baddeleyite-type HfO$_2$, C$_\text{Hf}$ center | hybrid DFT (HSE06) (remark: the host's gap may be too narrow) | (0/+) CTL above the VBM: 0.73 eV | (0/+) CTL below the CBM: 4.96 eV | (2-/0) CTL above the VBM: 4.40 eV | (2-/0) CTL below the CBM: 1.28 eV | (4-/2-) CTL above the VBM: 5.01 eV | (4-/2-) CTL below the CBM: 0.67 eV
amorphous In-Ga-Zn oxide (In:Ga:Zn = 1:3:6), Zn atom (bonded to 4 O at 1.96 to 2.05 Å), defect-free, quenched sample 1 | LAK on r²SCAN geometries (remark: such values missed their lab check; a learned potential made the glass) | ⁶⁷Zn quadrupole coupling constant (C_Q): -18.7 MHz
dried amorphous SiO$_2$ surface with strained, exposed Si and a free OH density of 1.4 nm⁻², P atom (bonded to 3 O and C) of intact adsorbed BuPO3H2, coverage 0.69 per nm² | HSE06 ΔSCF on r²SCAN+rVV10 geometries (remark: its lab check passed, but had no case like this; one small patch, and a learned potential made the glass; the surface is metastable, as it has a lower form; at best metastable, as a reacted form is lower) | P 2p3/2 binding energy (referenced to the vacuum level of the adsorbate-free surface, calibrated to one measured line): 140.75 eV
Al$_2$Cu (I4/mcm), isolated [100] wire in vacuum, 0.43 nm in diameter,, 6 atoms per repeat, as Al4Cu2, 300 K, current along the wire | DFT (r2SCAN) (remark: not checked against measurements; partly reconstructed from the ideal cut) | ballistic conductance at E − E$_F$ = -0.2 eV: 3.80 G₀ | ballistic conductance at E − E$_F$ = -0.1 eV: 2.36 G₀ | ballistic conductance at E − E$_F$ = +0.1 eV: 2.00 G₀ | ballistic conductance at E − E$_F$ = +0.2 eV: 2.00 G₀
reaction [NiCl2]2(g) + 4 SiH2Cl2(g) → Ni2Si(s) + 3 SiCl4(g) + 4 H2(g) | optB88-vdW//rev-vdW-DF2 (remark: this method missed its lab check, putting depositions too far uphill) | electronic contribution to the reaction energy: -6.27 eV | reaction free energy at 200 °C with each gas at 1 bar: -6.59 eV | reaction free energy at 300 °C with each gas at 1 bar: -6.63 eV | reaction free energy at 400 °C with each gas at 1 bar: -6.67 eV
amorphous In-Ga oxide (In:Ga = 2:1), O atom (bonded to 2 In and 1 Ga; 3.82 Å from the defect) at an O vacancy (charge 0; the missing O was bonded to 1 In and 2 Ga; nearest metals In at 1.7 Å, Ga at 1.8 Å, Ga at 2.5 Å, Ga at 3.3 Å and In at 3.4 Å) | HSE06 on r²SCAN geometries (remark: such values missed their lab check; a learned potential made the glass; includes a lasting rearrangement of the glass) | ¹⁷O C_Q: 5.80 MHz
antipolar ZrO$_2$ (orthorhombic, Pbca, No. 61) with site occupancies of 6.25% Sc (cation) and 3.12% F (anion), stress-free, one quasi-random Zr30Sc2O62F2 cell | r²SCAN+rVV10 (remark: not checked against measurements) | shortest edge length of the pseudo-cubic unit cell: 5.030 Å | median of the three pseudocubic lattice parameters: 5.088 Å | longest pseudocubic lattice constant: 5.255 Å
a single Pd adatom on monolayer MoS2 | HSE06//r²SCAN+rVV10 (remark: the same calculation in r2SCAN+rVV10 missed its lab check on barriers) | surface migration energy by the hopping mechanism, easiest direction: 0.340 eV
C40 MoSi$_2$, As$_\text{Si}$ center, with the pure elements as reservoirs | hybrid DFT (HSE06) (remark: an unsure finite-size correction; not checked against measurements) | defect formation enthalpy with the Fermi energy at midgap: 1.62 eV | lowest-formation-energy charge state at midgap: 1 e | defect formation energy at the valence band maximum (q = +1): 1.35 eV
Ni in place of one Ir atom 4.4 Å below the Al/Ir-terminated IrAl(110) surface | rev-vdW-DF2 | h_Ni above the clean-surface top atomic plane: -4.43 Å | distance of Ni from the ideal lattice position: 0.01 Å | nearest Ni–Al separation: 2.56 Å | nearest Ni–Ir separation: 2.96 Å | QTAIM charge of Ni: -0.82 e | maximum host-atom displacement: 0.05 Å
MoO2Br2 adsorbed on Mo(110) | rev-vdW-DF2 (remark: this method missed its lab check on binding energies) | ΔG$_{ads}$ (harmonic approximation, 200 °C, 10 Pa): -4.01 eV | ΔG$_{ads}$ (harmonic approximation, 300 °C, 10 Pa): -3.72 eV | ΔG$_{ads}$ (harmonic approximation, 400 °C, 10 Pa): -3.43 eV
gas-phase reaction ZrCl4(NH2Me) → ZrCl4 + MeNH2 | PBE0-D3(BJ) (remark: not checked against measurements) | ΔH$_{diss}$(298 K) of the bond: 102.8 kJ/mol | reaction entropy change at 298 K, 1 bar: 149 J/(mol K)
amorphous Si3N4 with 4.3 NH2 and 4.3 NH per nm², tetrakis(dimethylamido)zirconium adsorbed, 1.16 nm² cell | transition-state theory on r²SCAN+rVV10 (remark: not checked against measurements; one patch of a glass that a learned potential made; the slab has a lower form) | activation energy for molecular desorption from the Arrhenius equation at 250 °C: 1.11 eV | log10 A (s⁻¹), molecular desorption, 250 °C: 20.9 | decadic logarithm of the molecular desorption rate constant in s⁻¹ at 150 °C: 7.6 | decadic logarithm of the molecular desorption rate constant in s⁻¹ at 250 °C: 10.1 | decadic logarithm of the molecular desorption rate constant in s⁻¹ at 350 °C: 11.8 | decadic logarithm of the molecular desorption rate constant in s⁻¹ at 450 °C: 13.1
wurtzite AlN (P63mc), Cd on Al's site, net spin 1 μB at charge 0 and 0 μB at charge -1 | HISS (remark: such values missed their lab check) | classical (Franck-Condon) emission energy for radiative electron capture at charge 0: 4.50 eV | optical ionization energy (vertical) for electron detrapping from charge -1: 5.94 eV | vertical emission energy for radiative hole capture at charge state -1: 0.68 eV | vertical photoionization energy for hole emission from charge state 0: 2.12 eV
Si$_3$Ge (space group P-4m2) in which Bi replaces 6.25% of the Ge atoms (7.5×10²⁰ cm⁻³), ordered alloy, periodic array of neutral dopants, at the undoped r2SCAN lattice, no spin-orbit coupling | LAK on r²SCAN geometries (remark: not checked against measurements; the sampled k-points may miss some valleys) | electron Fermi energy (E$_F$ − E$_c$) with the donors replaced by host atoms and their electrons compensated by jellium: 0.359 eV
InGaZnO$_4$ with an amorphous structure, Zn atom (bonded to 4 O; 3.72 Å from the defect) at interstitial H (charge +1; as a hydroxyl; nearest metals Zn at 2.3 Å, Ga at 2.4 Å, Zn at 2.8 Å, In at 3.0 Å and Ga at 3.1 Å) | HSE06 on r²SCAN geometries (remark: such values missed their lab check; a learned potential made the glass; the structure isn't a minimum in HSE06; includes a lasting rearrangement of the glass) | ⁶⁷Zn quadrupole coupling constant (C_Q): 22.6 MHz
gas-phase dissociative ionization e⁻ + MoCl2(NMe2) → MoCl2⁺ + NMe2 + 2 e⁻ | PBE0-D3(BJ)//ωB97X-D3(BJ) (remark: not checked against measurements) | minimum energy thermochemically required for the reaction at 0 K: 11.96 eV
Mo(CO)6 adsorbed on bare Si(100), with buckled dimers (p(2×2)), coverage 0.85 per nm², intact | r²SCAN+rVV10 (remark: at best metastable, as a reacted form is lower in r2SCAN+rVV10) | deformation energy of the surface: 0.46 eV | E(adsorbate in adsorbed geometry) − E(relaxed free adsorbate): 2.39 eV | adsorbate-surface interaction energy relative to the deformed fragments: -3.53 eV | change in nonlocal dispersion energy on adsorption: -0.45 eV
Au$_2$Sc (I4/mmm), r2SCAN structure | HSE06 + Boltzmann transport with a constant mean free path (remark: the same calculation in r2SCAN missed its lab check; the mean Hall coefficient's sign depends on the scattering that is assumed) | ordinary low-field Hall coefficient R$_H$ for B ∥ a at 295 K (negative for electrons): -1.18 ×10⁻¹⁰ m³/C | ordinary Hall coefficient R$_0$ in the low-field limit (T = 295 K, H ∥ c, negative for electrons): 3.34 ×10⁻¹⁰ m³/C | direction-averaged ordinary low-field Hall coefficient R$_H$ at 295 K (negative for electrons): 0.329 ×10⁻¹⁰ m³/C
TiO$_2$:S (rutile, 1 S_O in 8 f.u.), stress-free, space group Cm | DFT-PBEsol (remark: not checked against measurements) | ω$_{min}$ of the optical phonons at Γ (24-atom cell, nonanalytic term excluded): 76 cm⁻¹ | maximum optical phonon frequency at Γ (24-atom cell, LO–TO splitting neglected): 782 cm⁻¹
the reaction RhH(PF3)4* + H* → Rh(PF3)4* + H2* on Si-terminated MnP-type RhSi(011) (axes b < a < c) | optB88-vdW//rev-vdW-DF2 (remark: the same calculation in rev-vdW-DF2 missed its lab check) | reaction barrier referenced to the separately adsorbed reactants: 0.56 eV
SiCl3N(C(CH3)(NCH3))(CH3) adsorbed on Si-terminated IrSi(011) (axes b < a < c) | detailed balance with unit sticking on rev-vdW-DF2 (remark: this method missed its lab check on binding energies; a lower, chelated state may have been missed) | log10 of the desorption rate constant in s⁻¹ at 200 °C: 5.7 | log10 of the desorption rate constant in s⁻¹ at 300 °C: 8.1 | log10 of the desorption rate constant in s⁻¹ at 400 °C: 9.8
substoichiometric antipolar Pbca Hf$_{0.5}$Zr$_{0.5}$O$_2$ missing 1.56% of its oxygen atoms, with the vacancies uncompensated, stress-free, one quasi-random Hf16Zr16O63 cell | HSE06 on r²SCAN+rVV10 geometries (remark: not checked against measurements) | highest occupied state relative to that of the ferroelectric Pca2_1 phase (anion alignment): -0.02 eV | CBM position referenced to the CBM of the polar Pca21 phase, using anion alignment: -0.01 eV
isolated Cu⁰–Sn⁰ atom pair, lowest electronic state found, relative to the separate atoms | scalar-relativistic r²SCAN (remark: not checked against measurements) | pair potential V(r) at r = 0.3 Å: 8988.4 eV | pair potential V(r) at r = 0.35 Å: 6033.0 eV | pair potential V(r) at r = 0.4 Å: 4218.1 eV | pair potential V(r) at r = 0.45 Å: 3031.7 eV | pair potential V(r) at r = 0.5 Å: 2161.5 eV | pair potential V(r) at r = 0.6 Å: 1151.2 eV